HSE06 on r²SCAN+rVV10 geometries gives polar orthorhombic (Pca21) HfO2 with Y on 6.25% of the cation sites and compensating vacancies on 1.56% of the O sites ((111) film at 0% biaxial strain, one quasi-random Hf30Y2O63 cell, uniform polarization reversal with oxygen crossing the cation planes, through Pbcm) (remark: not checked against measurements) a polarization switching barrier of 191.4 meV per formula unit.
HSE06 on r²SCAN+rVV10 geometries predicts that Ba,Ta-codoped polar orthorhombic ZrO2 (Pca2₁) with 3.12% Ba and 6.25% Ta on the cation sites (zero stress, one Zr29Ta2BaO64 SQS supercell, coherent switching, oxygen moving across the cation planes, Pbcm pathway) (remark: not checked against measurements) has a polarization switching barrier of 146.3 meV per formula unit.
DFT-LDA gives polar orthorhombic (Pca21) HfO2 with La on 6.25% of the cation sites and compensating vacancies on 1.56% of the O sites ((111) film at -2% biaxial strain, one quasi-random Hf30La2O63 cell, uniform polarization reversal with oxygen crossing the cation planes, through Pbcm) (remark: not checked against measurements) a polarization switching barrier of 138.8 meV per formula unit, a ΔE between final and initial polarization states, E_final − E_initial, with dopants kept on their original sites of 10.8 meV per formula unit and a P_s = ΔP/2 along the c axis of 64.5 μC/cm2.
DFT-LDA predicts that Al,Mo-codoped polar orthorhombic HfO2 (Pca2₁) with 12.5% Al and 6.25% Mo on the cation sites (zero stress, one Hf26Al4Mo2O64 SQS supercell, coherent switching, oxygen moving across the cation planes, Pbcm pathway) (remark: not checked against measurements) has a polarization switching barrier of 154.6 meV per formula unit, a ΔE between final and initial polarization states, E_final − E_initial, with dopants kept on their original sites of -2.1 meV per formula unit and a P_s = ΔP/2 along the c axis of 77.8 μC/cm2.
GGA-PBEsol gives wurtzite AlN with Be on 8.33% of the cation sites and Ge on 8.33% of the cation sites (stress-free, one quasi-random Al40Be4Ge4N48 cell, uniform polarization reversal through the layered hexagonal structure) (remark: not checked against measurements) a polarization switching barrier of 224.4 meV per formula unit, a ΔE between final and initial polarization states, E_final − E_initial, with dopants kept on their original sites of 0.0 meV per formula unit and a P_s = ΔP/2 along the c axis of 136.0 μC/cm2.
DFT-LDA gives wurtzite ZnO with Be on 8.33% of the cation sites ((0001) film at -3% biaxial strain, one quasi-random Zn44Be4O48 cell, uniform polarization reversal through the layered hexagonal structure) (remark: not checked against measurements) a polarization switching barrier of 370.8 meV per formula unit, a ΔE between final and initial polarization states, E_final − E_initial, with dopants kept on their original sites of 0.1 meV per formula unit and a P_s = ΔP/2 along the c axis of 104.5 μC/cm2.
HSE06 on r²SCAN+rVV10 geometries gives polar Pca2₁ ZrO2 containing Tb on 6.25% of cation sites together with compensating O-site vacancies on 1.56% of O sites (fully relaxed, one Zr30Tb2O63 SQS, lowest unconstrained polarization switching pathway found for 32 f.u.) (remark: not checked against measurements) a polarization switching barrier of 16.0 meV per formula unit.
r2SCAN meta-GGA gives the polar Pca2₁ phase of Hf0.5Zr0.5O2 doped with N on 3.12% of anion sites and compensated by vacancies on 1.56% of O sites ((111) film with ε_xx = ε_yy = -2% in the film plane, one Hf16Zr16O61N2 SQS supercell, homogeneous reversal, former spacer layers carrying the polarization afterwards and former polar layers acting as spacers) (remark: not checked against measurements) a polarization switching barrier of 58.5 meV per formula unit, a ΔE between final and initial polarization states, E_final − E_initial, with dopants kept on their original sites of 40.6 meV per formula unit and a P_s = ΔP/2 along the c axis of 52.8 μC/cm2.
DFT-LDA predicts that polar orthorhombic (Pca21) HfO2 with Sr on 3.12% of the cation sites and Ta on 6.25% of the cation sites (stress-free, one quasi-random Hf29Ta2SrO64 cell, uniform polarization reversal with the polar and spacer layers swapping roles) (remark: not checked against measurements; the band's highest image may be no saddle; another path to the same state is lower) has a polarization switching barrier of 120.2 meV per formula unit.
r2SCAN meta-GGA gives polar Pca2₁ Hf0.5Zr0.5O2 containing Be on 3.12% of cation sites together with compensating O-site vacancies on 1.56% of O sites ((111) film with ε_xx = ε_yy = +2% in the film plane, one Zr16Hf15BeO63 SQS supercell, homogeneous reversal, former spacer layers carrying the polarization afterwards and former polar layers acting as spacers) (remark: not checked against measurements; another path to the same state is lower) a polarization switching barrier of 48.0 meV per formula unit.
DFT-LDA gives wurtzite AlN with Zn on 8.33% of the cation sites and Ti on 8.33% of the cation sites ((0001) film at +1% biaxial strain, one quasi-random Al40Zn4Ti4N48 cell, lowest unconstrained path found for polarization reversal in 48 formula units) (remark: not checked against measurements) a polarization switching barrier of 77.9 meV per formula unit.
GGA-PBEsol predicts that Al,H-codoped polar orthorhombic ZrO2 (Pca2₁) with Al on 6.25% of cation sites and H on 3.12% of anion sites (zero stress, one Zr30Al2O62H2 SQS supercell, coherent switching, oxygen moving across the cation planes, Pbcm pathway) (remark: not checked against measurements) has a polarization switching barrier of 133.9 meV per formula unit, a ΔE between final and initial polarization states, E_final − E_initial, with dopants kept on their original sites of 33.4 meV per formula unit and a P_s = ΔP/2 along the c axis of 72.7 μC/cm2.
GGA-PBEsol gives Sn-substituted Pca2₁ ZrO2, 6.25% of cation sites ((001) film with ε_xx = ε_yy = -2% in the film plane, one Zr30Sn2O64 SQS supercell, homogeneous reversal, former spacer layers carrying the polarization afterwards and former polar layers acting as spacers) (remark: not checked against measurements) a polarization switching barrier of 42.5 meV per formula unit, a ΔE between final and initial polarization states, E_final − E_initial, with dopants kept on their original sites of 0.0 meV per formula unit and a P_s = ΔP/2 along the c axis of 59.6 μC/cm2.
DFT-LDA predicts that polar Pca2₁ Hf0.5Zr0.5O2 containing Er on 6.25% of cation sites together with compensating O-site vacancies on 1.56% of O sites ((001) thin film, in-plane biaxial strain -2%, one Hf15Zr15Er2O63 quasirandom supercell, homogeneous ferroelectric switching with the path passing through the tetragonal polymorph) (remark: not checked against measurements) has a polarization switching barrier of 35.7 meV per formula unit, a ΔE between final and initial polarization states, E_final − E_initial, with dopants kept on their original sites of 14.6 meV per formula unit and a P_s = ΔP/2 along the c axis of 55.7 μC/cm2.
GGA-PBEsol predicts that wurtzite GaN with In on 16.7% of the cation sites ((0001) film at 0% biaxial strain, one quasi-random Ga40In8N48 cell, lowest unconstrained path found for polarization reversal in 48 formula units) (remark: not checked against measurements) has a polarization switching barrier of 111.8 meV per formula unit.
GGA-PBEsol gives Al,Y-codoped polar orthorhombic (Pca2_1) HfO2 with Al on 3.12% and Y on 3.12% of the cation sites and compensating vacancies on 1.56% of the O sites (fully relaxed, one Hf30AlYO63 SQS, lowest unconstrained polarization switching pathway found for 32 f.u.) (remark: not checked against measurements) a polarization switching barrier of 42.5 meV per formula unit.
r²SCAN+rVV10 predicts that polar Pca2₁ ZrO2 containing Ho on 6.25% of cation sites together with compensating O-site vacancies on 1.56% of O sites (stress-free cell, one SQS of composition Zr30Ho2O63, uniform +P to -P reversal, polar ↔ spacer layers) (remark: not checked against measurements) has a polarization switching barrier of 32.9 meV per formula unit, a ΔE between final and initial polarization states, E_final − E_initial, with dopants kept on their original sites of 15.7 meV per formula unit and a P_s = ΔP/2 along the c axis of 47.6 μC/cm2.
DFT-LDA predicts that polar Pca2₁ ZrO2 containing Sr on 6.25% of cation sites together with compensating O-site vacancies on 3.12% of O sites ((001) film with ε_xx = ε_yy = 0% in the film plane, one Zr30Sr2O62 SQS supercell, homogeneous reversal via space group Pbcm, O atoms traversing the cation planes) (remark: not checked against measurements) has a polarization switching barrier of 122.6 meV per formula unit, a ΔE between final and initial polarization states, E_final − E_initial, with dopants kept on their original sites of 0.0 meV per formula unit and a P_s = ΔP/2 along the c axis of 62.7 μC/cm2.
r2SCAN meta-GGA predicts that polar Pca2₁ HfO2 containing Y on 12.5% of cation sites together with compensating O-site vacancies on 3.12% of O sites ((111) film with ε_xx = ε_yy = +2% in the film plane, one Hf28Y4O62 SQS supercell, homogeneous reversal, former spacer layers carrying the polarization afterwards and former polar layers acting as spacers) (remark: not checked against measurements) has a polarization switching barrier of 32.6 meV per formula unit, a ΔE between final and initial polarization states, E_final − E_initial, with dopants kept on their original sites of 29.8 meV per formula unit and a P_s = ΔP/2 along the c axis of 35.9 μC/cm2.
r²SCAN+rVV10 gives Al,Ta-codoped polar orthorhombic HfO2 (Pca2₁) with 6.25% Al and 6.25% Ta on the cation sites ((001) thin film, in-plane biaxial strain -2%, one Hf28Al2Ta2O64 quasirandom supercell, homogeneous ferroelectric switching with the path passing through the tetragonal polymorph) (remark: not checked against measurements) a polarization switching barrier of 75.8 meV per formula unit, a ΔE between final and initial polarization states, E_final − E_initial, with dopants kept on their original sites of 1.6 meV per formula unit and a P_s = ΔP/2 along the c axis of 56.8 μC/cm2.
GGA-PBEsol predicts that non-centrosymmetric orthorhombic Pca21 ZrO2 co-substituted with N on 1.56% of the anion positions and Cl on 1.56% of the anion positions (zero stress, Zr32O62NCl supercell, lowest-energy unconstrained polarization switching path found for 32 formula units) (remark: not checked against measurements) has a polarization switching barrier of 39.6 meV per formula unit.
DFT-LDA gives Be and Ge co-doped wurtzite AlN (16.7% and 16.7% of cation sites, respectively) (zero pressure, single Al32Be8Ge8N48 SQS realization, uniform (no nucleation or domain walls) switching through the layered hexagonal structure) (remark: not checked against measurements) a polarization switching barrier of 295.3 meV per formula unit, a ΔE between final and initial polarization states, E_final − E_initial, with dopants kept on their original sites of 0.1 meV per formula unit and a P_s = ΔP/2 along the c axis of 142.0 μC/cm2.
r²SCAN+rVV10 gives Mg,W-codoped polar orthorhombic Hf0.5Zr0.5O2 (Pca2₁) with 6.25% Mg and 6.25% W on the cation sites (stress-free cell, one SQS of composition Hf14Zr14Mg2W2O64, uniform +P to -P reversal, polar ↔ spacer layers) (remark: not checked against measurements; another path to the same state is lower) a polarization switching barrier of 69.8 meV per formula unit.
r2SCAN meta-GGA gives polar Pca2₁ HfO2 containing Sc on 12.5% of cation sites together with compensating O-site vacancies on 3.12% of O sites ((001) film, +2% biaxial strain, one Hf28Sc4O62 SQS, lowest-barrier unconstrained switching path found, 32 f.u.) (remark: not checked against measurements; the path passes a structure below both polar states) a polarization switching barrier of 24.3 meV per formula unit.
GGA-PBEsol predicts that Ga and La co-doped wurtzite AlN (8.33% and 8.33% of cation sites, respectively) (zero pressure, single Al40Ga4La4N48 SQS realization, uniform (no nucleation or domain walls) switching through the layered hexagonal structure) (remark: not checked against measurements) has a polarization switching barrier of 256.4 meV per formula unit, a ΔE between final and initial polarization states, E_final − E_initial, with dopants kept on their original sites of 4.8 meV per formula unit and a P_s = ΔP/2 along the c axis of 126.8 μC/cm2.
r2SCAN meta-GGA gives polar orthorhombic (Pca21) ZrO2 with Al on 6.25% of the cation sites, Si on 3.12% of the cation sites and compensating vacancies on 1.56% of the O sites (stress-free, one quasi-random Zr29Al2SiO63 cell, uniform polarization reversal with oxygen crossing the cation planes, through Pbcm) (remark: not checked against measurements; the polar phase is strongly distorted) a polarization switching barrier of 154.1 meV per formula unit, a ΔE between final and initial polarization states, E_final − E_initial, with dopants kept on their original sites of 8.4 meV per formula unit and a P_s = ΔP/2 along the c axis of 84.0 μC/cm2.
DFT-LDA gives polar orthorhombic (Pca21) HfO2 with La on 3.12% of the cation sites and P on 3.12% of the cation sites (stress-free, one quasi-random Hf30LaPO64 cell, uniform polarization reversal with oxygen crossing the cation planes, through Pbcm) (remark: not checked against measurements) a polarization switching barrier of 166.4 meV per formula unit, a ΔE between final and initial polarization states, E_final − E_initial, with dopants kept on their original sites of 6.2 meV per formula unit and a P_s = ΔP/2 along the c axis of 72.8 μC/cm2.
r²SCAN+rVV10 gives polar orthorhombic (Pca21) Hf0.25Zr0.75O2 with Ti on 6.25% of the cation sites (stress-free, one quasi-random Zr23Hf7Ti2O64 cell, uniform polarization reversal through the tetragonal structure) (remark: not checked against measurements) a polarization switching barrier of 45.6 meV per formula unit, a ΔE between final and initial polarization states, E_final − E_initial, with dopants kept on their original sites of 2.5 meV per formula unit and a P_s = ΔP/2 along the c axis of 53.2 μC/cm2.
DFT-LDA gives ZrO2 in the polar orthorhombic phase (space group Pca2_1, No. 29) with uncompensated V_O on 1.56% of O sites ((001) film strained +2% biaxially, Zr32O63 model cell, uniform switching in which each polar layer turns spacer and each spacer turns polar) (remark: not checked against measurements) a polarization switching barrier of 35.5 meV per formula unit, a ΔE between final and initial polarization states, E_final − E_initial, with dopants kept on their original sites of 8.1 meV per formula unit and a P_s = ΔP/2 along the c axis of 51.4 μC/cm2.
r2SCAN meta-GGA gives Zn and Ti co-doped wurtzite AlN (16.7% and 16.7% of cation sites, respectively) (+3% biaxially strained (0001) film, disorder represented by a single Al32Zn8Ti8N48 SQS, concerted polarization flip through the flat-layered hexagonal structure) (remark: not checked against measurements) a polarization switching barrier of 152.0 meV per formula unit, a ΔE between final and initial polarization states, E_final − E_initial, with dopants kept on their original sites of -2.4 meV per formula unit and a P_s = ΔP/2 along the c axis of 113.6 μC/cm2.
HSE06 on r²SCAN+rVV10 geometries gives polar Pca2₁ Hf0.5Zr0.5O2 containing Zn on 3.12% of cation sites together with compensating O-site vacancies on 1.56% of O sites ((111) film, -2% biaxial strain, one Zr16Hf15ZnO63 SQS, lowest-barrier unconstrained switching path found, 32 f.u.) (remark: not checked against measurements) a polarization switching barrier of 23.6 meV per formula unit.
GGA-PBEsol gives Ce-substituted Pca2₁ ZrO2, 6.25% of cation sites ((111) film with ε_xx = ε_yy = +1% in the film plane, one Zr30Ce2O64 SQS supercell, homogeneous reversal, former spacer layers carrying the polarization afterwards and former polar layers acting as spacers) (remark: not checked against measurements) a polarization switching barrier of 27.6 meV per formula unit, a ΔE between final and initial polarization states, E_final − E_initial, with dopants kept on their original sites of 0.0 meV per formula unit and a P_s = ΔP/2 along the c axis of 49.1 μC/cm2.